At the r2SCAN level, Nb₄Zn intermetallic (space group C2/m, no. 12) shows a formation energy of 0.02 eV atom⁻¹.

At the r2SCAN+U+rVV10 level, potassium manganese gold bromide (K₂MnAuBr₆) (space group I4/m, no. 87) shows a formation energy of -1.19 eV atom⁻¹.

According to r2SCAN+rVV10, Ba3CaP2Cl2 (space group Cm) has a formation energy of -1.96 eV atom⁻¹.

According to r2SCAN, polonium tetrafluoride (space group I4₁/amd, no. 141) has a formation energy of -2.29 eV atom⁻¹.

According to r2SCAN+rVV10, C₁₆H₃₂CuN₁₄O₆ (space group P1̄, no. 2) has a formation energy of -0.29 eV atom⁻¹.

According to r2SCAN, platinum indium telluride (Pt₅InTe) (space group P4/mmm, no. 123) has a formation energy of -0.28 eV atom⁻¹.

At the r2SCAN level, V₅Rh₆Zn intermetallic (space group Immm, no. 71) shows a formation energy of -0.44 eV atom⁻¹.

According to r2SCAN, Ti₂Pd₉Pt intermetallic (space group P4/mmm, no. 123) has a formation energy of -0.47 eV atom⁻¹.

According to r2SCAN, SrCa₂Pd₆PtB₂ (space group R3̄m, no. 166) has a formation energy of -0.66 eV atom⁻¹.

At the r2SCAN level, Zr₂Ni₃CuAl₂ intermetallic (space group P3m1, no. 156) shows a formation energy of -0.58 eV atom⁻¹.

At the r2SCAN level, molybdenum manganese silicide (Mo₄MnSi₃) (space group I4/mcm, no. 140) shows a formation energy of -0.41 eV atom⁻¹.

At the r2SCAN level, Ca₃Ag₄Sn₂ intermetallic (space group C2/m, no. 12) shows a formation energy of -0.41 eV atom⁻¹.